N substituting for O (site 1 of 5) in Y2GeSiO7 (Cm) (1 in 21) was studied in PBE, where its net spin magnetisation per cell equals 1 μB and its largest single-site spin moment (m_max) equals 0.565 μB.
L12 Ni3Mn was studied in PBEsol, where its cell parameter a equals 3.505 Å, its ρ equals 8.911 g cm⁻³, its average nearest-neighbour interatomic distance equals 2.478 Å and its shortest interatomic contact equals 2.478 Å. Experimentally, it has a = 3.58 Å (cP4).
Within LDA, monoclinic Bi2Sb4Se6Te3 (No. 12) is found to have a G_Hill of 28.15 GPa, a polycrystalline Young's modulus (Hill) of 70.22 GPa and an isotropic Poisson ratio (VRH) of 0.247.
Within PBE0, Sb substituting for Sn in TiSnS4 (P3m1) (1 in 4) is found to have a calculated energy gap between occupied and unoccupied states of 0.000 eV.
A (001)-oriented slab of Ni2Cu3 (~12 Å thick ({110} of the parent cubic lattice), outermost Cu replaced by Au) was studied in LDA, where its calculated E_gap equals 0.0 eV.
Within PBEsol, the (10-10) surface of wurtzite aluminum phosphide (No. 186) (film 6.7 angstroms in thickness) is found to have an average nearest-neighbour interatomic distance of 2.304 Å, a slab thickness d between the centres of the outermost atoms of 4.876 Å and a shortest interatomic contact of 2.264 Å.
Within PET-OMAD-S (machine-learned potential), the (110) surface of orthorhombic tridymite (SiO2) (C2221) (13.2 Å film) is found to have a surface formation energy of 1.8 J/m^2. In experiments on SiO2 (amorphous), the mean surface energy is 0.26 J/m² (296 K, total surface energy (enthalpy), heat of solution).
A neutral vacant Se site (Va_Se) (site 2 of 2) in monoclinic Pb2SSe (No. 10) (supercell of 24 atoms) was studied in PBEsol, where its mean outward relaxation of the nearest neighbours around the defect equals -0.104 Å and its maximum displacement of a host atom from its unrelaxed position equals 0.128 Å.
The (010) surface of monoclinic SnPbSi3CGe4 (No. 8) (film 3.9 angstroms in thickness) was studied in PBE, where its calculated minimum direct energy gap equals 0.678 eV.
Ni2Pt4Si3 (Amm2) was studied in AM05, where its V/N equals 13 Å^3/atom.
The (101) surface of tetragonal bismuth oxyselenide (No. 139) (film 7.4 angstroms in thickness) was studied in HSE06@PBE, where its IP equals 5.3 eV. When Bi2O2Se (I4/mmm) is measured, the ionisation energy is 5.1 eV (n-type, valence band level).
The (110) surface of FeAl (Pm-3m) (6.1 Å film) was studied in PBE, where its work function Φ equals 4.7 eV.
A Sb dopant on a Zr site (Sb_Zr) in tetragonal Sr2ZrTiO6 (No. 87) (1-in-4 replacement) was studied in PBEsol (remark: doubtful), where its ⟨d⟩ from the doped site to its 6 NNs equals 2.013 Å.
A neutral Se vacancy (6-fold site) in laitakarite (Bi4Se3) (R-3m) (28-atom cell, Se-rich) was studied in r²SCAN+D3(BJ) (remark: doubtful: it includes the strain energy of another functional's geometry), where its formation energy E_f equals 2.4 eV.
The (11-20) surface of rhombohedral CdInAlO4 (No. 160) (film 6.6 angstroms in thickness) was studied in PBE, where its calculated minimum direct energy gap equals 1.451 eV.
A nanosheet of AlBP2 was studied in PBE, where its IP equals 5.3 eV.
Within MACE-MPA-0 (machine-learned potential), tetragonal ditantalum silicide (No. 140) is found to have an enthalpy of formation of -0.6 eV/atom. When it is measured, the formation enthalpy is -125.6 kJ/mol, or -0.4339 eV/atom (298 K).
A nanosheet of trigonal Pt2SSeTe2 (No. 156) (2-layer slab) was studied in PBE+D3(BJ), where its cleavage energy Ecl equals 0.9 J/m^2.
Within PET-OMat-S (machine-learned potential), the (101) surface of tetragonal Li2PdH4 (No. 139) (film 3.7 angstroms in thickness) is found to have a surface formation energy of 0.2 J/m^2.
A neutral vacant Cu site (Va_Cu) in tetragonal Ba2LaCu2TaO8 (No. 123) (supercell of 28 atoms) was studied in PBE, where its electronic density of states near the Fermi level (within about 0.4 eV) equals 0.261 states/eV per atom.
Within PBE+D3(BJ), a Si dopant on a Sb site (Si_Sb) in rhombohedral Al4PAs2Sb (No. 160) (1-in-4 replacement) (remark: doubtful: the moment doesn't fit the electron count, so bands are partly filled on this k-mesh) is found to have a net spin magnetisation per cell of 0.555 μB and a largest single-site spin moment (m_max) of 0.051 μB.
Within r2SCAN, a Si dopant on a B site (Si_B) in a sheet of boron nitride (with 25% silicon) is found to have a thickness d from the bottommost to the topmost atom of 0.633 Å, a ⟨d⟩ from the doped site to its 3 NNs of 1.692 Å and an areal strain based on area per atom of 6.768 %.
The (100) surface of ThCr2Si2-type BaCu2S2 (film 7.7 angstroms in thickness) was studied in rev-vdW-DF2, where its electron affinity (EA) equals 3.5 eV.
tetragonal NaTaSO2 (No. 123) was studied in LDA, where its V/N equals 15 Å^3/atom.
Within HSE06@PBE, HfZrS2Se2 (Pm) is found to have a calculated widest gap in the density of states around EF of 1.465 eV and a calculated energy gap between occupied and unoccupied states of 1.465 eV.
The (010) surface of monoclinic Bi2Sb2Se3Te3 (No. 8) (film 4.2 angstroms in thickness) was studied in PBE+D3, where its electron affinity (EA) equals 3.4 eV.
monoclinic W2MoPtTe8 (No. 6) was studied in PBE, where its calculated E_gap equals 0.0 eV.
The (110) surface of tetragonal Nb2Cr2CN (No. 99) (film 6.4 angstroms in thickness) was studied in r2SCAN, where its work function Φ equals 4.0 eV.
The (001) surface of galena (lead sulfide) (film 11.7 angstroms in thickness) was studied in PET-MAD-S 1.6 (machine-learned potential), where its surface formation energy equals 0.2 J/m^2.
Within r2SCAN, the (11-20) surface of rhombohedral Hf2CoCuGe2 (No. 160) (film 8.2 angstroms in thickness) is found to have an IP of 4.2 eV.
Within PBE, the (110) surface of orthorhombic ScTaGe4 (No. 22) (film 8.9 angstroms in thickness) is found to have an average nearest-neighbour interatomic distance of 2.624 Å, a slab thickness d between the centres of the outermost atoms of 8.134 Å and a shortest interatomic contact of 2.578 Å.
Neutral W on the Mo site (W_Mo) in orthorhombic WMoGe2Si2 (No. 38) (36-atom supercell, referenced to the pure elements) was studied in r²SCAN+SOC (remark: doubtful: it includes the strain energy of another functional's geometry), where its formation energy E_f equals 0.7 eV.